Calculated properties

crystal	space group	case	method	remark	result
Ba2RhO4	I4/mmm, no. 139	-	r²SCAN	-	theoretical density 6.86 g cm⁻³; energy relative to competing phases 10 meV atom⁻¹; cohesion energy 5.13 eV per atom; density of states at the Fermi energy 0.40 per eV per atom
CaRhSb	P213, no. 198	-	r²SCAN	-	V/N 25.3 A^3/atom
NaLaS2 (sodium lanthanum disulfide)	R3m, no. 160	-	r2SCAN+rVV10	-	V/N 26.1 A^3/atom
Na4NiOF4	P4/nmm	-	r²SCAN	-	ΔE_f -2.53 eV per atom
Co3Se2S	Pmmn, no. 59	no spin	r²SCAN	-	V/N 17.7 A^3/atom
orthorhombic lithium gallium disulfide	-	-	PBE	-	ΔE_f -1.04 eV per atom
Nd2CuZn	Fm-3m, no. 225	-	r²SCAN	4f moments left out	magnetic moment 0.00 Bohr magnetons per atom
LuAgSb2	P4/nmm, no. 129	-	r²SCAN	-	theoretical density 9.16 g cm⁻³; energy relative to competing phases 36 meV atom⁻¹; cohesion energy 3.64 eV per atom; density of states at the Fermi energy 0.26 per eV per atom
ScCu4Be	P-6m2, no. 187	-	r²SCAN	-	bulk elastic modulus 130 GPa
Bi3TeSe2F3	Cm, no. 8	-	r2SCAN+rVV10	-	ΔE_f -1.30 eV per atom
TaCo2Al5	I4/mmm, no. 139	-	r²SCAN	-	ΔE_f -0.43 eV per atom
CsMnCrF6	Imma, no. 74	-	r2SCAN+U	-	magnetic moment 0.00 Bohr magnetons per atom
Cs3TlMo2O8	P-3m1	gap: HSE06, wavelength: 589, thickness: 500	r2SCAN with independent particles and HSE06's gap, at 589 nm	-	real part of the refractive index at 589 nm (provided the direct gap exceeds the photon energy) 1.86; Δn at 589 nm (for hν < direct E_g) 0.025
LuOBr (lutetium oxide bromide)	Pmmn, no. 59	-	r2SCAN+rVV10	-	theoretical density 6.69 g cm⁻³; energy relative to competing phases 38 meV atom⁻¹; cohesion energy 6.11 eV per atom
MnP2O6	I-42m	-	r²SCAN	-	largest site-resolved magnetic moment 4.06 Bohr magnetons; J_s 0.00 T; lowest energy among non-FM spin configurations, referenced to FM -2 meV per magnetic atom
Sn2AsP	P4/mmm, no. 123	no spin	r²SCAN	-	ΔE_f -0.01 eV per atom
V3O5(OH)	Cm, no. 8	double counting: following, kelvin: 600	PBEsol+DMFT at 600 K	-	magnetic-ion share of the DMFT DOS at the gap edge where that share is smaller (0 if gapless or if a wide band sets the gap) 0.0 %
CaO3(BrO3)	P21/m	-	r²SCAN	-	largest site-resolved magnetic moment 0.30 Bohr magnetons; J_s 0.00 T; lowest energy among non-FM spin configurations, referenced to FM -2 meV per magnetic atom
LiLa2Zn2	P4/mbm, no. 127	-	r²SCAN	-	V/N 25.9 A^3/atom
LaTiTaO6	C2, no. 5	-	HSE06	-	calculated energy gap 5.17 eV
LaTaO4 (lanthanum orthotantalate)	P21/m, no. 11	-	HSE06	-	magnetic moment 0.00 Bohr magnetons per atom
TlAgF6	P4/mnc, no. 128	-	r²SCAN	-	ΔE_f -1.56 eV per atom
Ti3AuN	Cmcm, no. 63	-	PBEsol	-	magnetic moment 0.00 Bohr magnetons per atom
CsBeAlAs2	I-4m2, no. 119	-	r2SCAN+rVV10	-	calculated lowest direct bandgap 1.47 eV